Calculated properties

monoclinic Ga7P2Sb5 (space group Cm), Sn(Ga) (site 1 of 7), 1 in every 21 substituted; PET-OMat-S (machine-learned potential); energy of substitution 0.7 eV
tetragonal AuSr8As5 (space group I-4), V(Sr)^× (site 1 of 2), 28-atom supercell, referenced to the pure elements; DFT-PBEsol (remark: doubtful); E_f 3.7 eV
BaDy2NiO5 (space group Immm); DFT-PBEsol; calculated band-gap energy 0.0 eV
PtNi2Si4 (space group R-3m), (11-20) surface, 3.7 Å film; DFT-PBEsol (remark: doubtful); electronic density of states near the Fermi level (within about 0.2 eV) 0.668 states/eV per atom
tetragonal TaYGe (space group I4/mmm), V(Ta)^×, 30-atom supercell, referenced to the pure elements; DFT-HSE06 (remark: doubtful: it includes the strain energy of another functional's geometry); E_f 2.3 eV
tetragonal NaK2SbO4 (space group I-4), V(K)^× (site 2 of 2), simulation box of 32 atoms; DFT-HSE06; calculated width of the largest electronic gap close to E_F 4.172 eV; calculated energy gap between occupied and unoccupied states 0.019 eV; total magnetization of the cell 1 Bohr magnetons; largest local spin magnetic moment μ_spin 0.104 Bohr magnetons
monoclinic ZnHg2STe2 (space group Cm), V(Hg)^× (site 1 of 4), 36-atom supercell, referenced to the pure elements; OFR2 (remark: doubtful: it includes the strain energy of another functional's geometry); E_f 0.8 eV
CsZnAs (space group P4/nmm); DFT-PBEsol; volume 28 Å3/atom
orthorhombic BiSrLi (space group Pnma); DFT-PBEsol; volume 28 Å3/atom
monoclinic Pb3MgS3Se (space group Cm), (0 1 0) facet, 6.1 Å slab; HISS; calculated minimum direct energy gap 1.326 eV
orthorhombic Hg3CdSTe3 (space group Pmm2), Ag(Cd), 1 in every 4 substituted; DFT-HSE06 (remark: doubtful: it includes the strain energy of another functional's geometry); energy of substitution 1.5 eV
monoclinic MoCrNa2O4 (space group P2/m), Sb(Mo), 1 in every 4 substituted; r²SCAN+rVV10 (remark: doubtful: the cells may be in different spin or electronic states, so their differences needn't come from the stated change); electronic density of states near the Fermi level (within about 0.4 eV) 0.029 states/eV per atom; near-E_F spin polarization 18.81 %; total magnetization of the cell 17 Bohr magnetons
Ca2Ni3AgSb4 (space group P-4m2), neutral Ca vacancy, 30-atom cell, from the pure elements; PET-OMAD-S (machine-learned potential); E_f 3.0 eV
ZrTa2Al4 (space group I4/mmm), neutral Al-on-Zr antisite, 28-atom cell, from the pure elements; BLYP (remark: doubtful: it includes the strain energy of another functional's geometry); E_f 2.5 eV
GeSi11 (space group C222), As substituting for Ge, 1 in 4; PET-MAD-S 1.6 (machine-learned potential); energy of substitution 0.0 eV
TiVRuSn (space group F-43m), (110) surface, 6.7 Å film; vdW-DF-cx; electronic density of states near the Fermi level (within about 0.2 eV) 0.914 states/eV per atom; near-E_F spin polarization 31.50 %; largest local spin magnetic moment μ_spin 2.396 Bohr magnetons
tetragonal Cu3AsTe4 (space group I-42m), C(i)^×, simulation box of 32 atoms; HSE12s; electronic density of states near the Fermi level (within about 0.4 eV) 0.231 states/eV per atom
Rh6CuAl5 (space group C2/m), neutral Rh-on-Al antisite (site 1 of 3), 36-atom cell; DFT-r2SCAN; electronic density of states near the Fermi level (within about 0.4 eV) 0.369 states/eV per atom
triclinic MnZnSiO5 (space group P-1), Ta(Mn) (site 1 of 2), 1 in every 4 substituted; DFT-HSE06 (remark: not the ground state; doubtful: the run may have ended in a false, metastable or unconverged electronic or spin state); calculated width of the largest electronic gap close to E_F 1.403 eV; calculated energy gap between occupied and unoccupied states 0.000 eV; largest local spin magnetic moment μ_spin 3.188 Bohr magnetons
cubic TlLiCs2Cl6 (space group Fm-3m), Pb(Li), 1 in every 4 substituted; DFT-HSE06; calculated energy gap between occupied and unoccupied states 0.000 eV
tetragonal Zn4Cu4Ca (space group I4/m); DFT-PBEsol (remark: doubtful: the cell is unstable against strain in DFT); elastic tensor component C11 70.80 GPa; elastic tensor component C12 96.02 GPa; elastic tensor component C13 39.57 GPa; elastic tensor component C33 176.4 GPa; elastic tensor component C44 17.10 GPa
monoclinic CoBa2N2 (space group C2/m), (0 1 0) facet, 5.6 Å slab; DFT-PBEsol; work function Φ 2.3 eV
monoclinic NaHClBr (space group Cm), (0 1 0) facet, 8.8 Å slab; TASK; ionization potential 7.2 eV
monoclinic Ga4Ca5SrP8 (space group C2); TPSSh; calculated band-gap energy 1.6 eV
tetragonal Ga2SrS4 (space group I422); DFT-PBEsol; static relative permittivity 10 [lab value: Ga2SrS4 (orthorhombic, Fddd): static permittivity = 14]
monoclinic CaOBr (space group C2/m), V(Ca)^×, simulation box of 24 atoms; r²SCAN+D3(BJ); avg. 1NN radial relaxation around the defect (+ outward, − inward) 0.305 Å; greatest distance moved by any host atom 0.871 Å
AuCu3Al2 (space group I41/amd); DFT-PBEsol; bulk modulus B 149 GPa
rhombohedral Ga3Pt3Sc (space group R-3); DFT-PBEsol; electronic density of states near the Fermi level (within about 0.4 eV) 0.285 states/eV per atom; G_VRH 64.27 GPa; Young's modulus (Voigt–Reuss–Hill average) 169.9 GPa; elastic tensor component C11 247.6 GPa; elastic tensor component C12 105.2 GPa; elastic tensor component C13 121.5 GPa
AlB2-type ZrB2 (space group P6/mmm); mBEEF; electronic density of states near the Fermi level (within about 0.4 eV) 0.100 states/eV per atom
ZnAlAsSe (space group R3m); DFT-PBEsol; volume 23 Å3/atom
tetragonal NbHf2Te2 (space group I4/mmm), two-dimensional (2D) nanosheet, 1L nanosheet; rev-vdW-DF2; work function Φ 4.1 eV
trigonal Sn2FeNb6 (space group P31m), Pb(Sn), 1 in every 6 substituted; HISS; electronic density of states near the Fermi level (within about 0.4 eV) 0.420 states/eV per atom